Computed values

[revPBE] TaGeC2 (space group P3m1, No. 156): DOS within ~0.4 eV of E_F = 0.188 states/eV per atom
[LDA] Sc2GaAlN4 (space group P3m1): conduction-band effective mass = 0.30 mₑ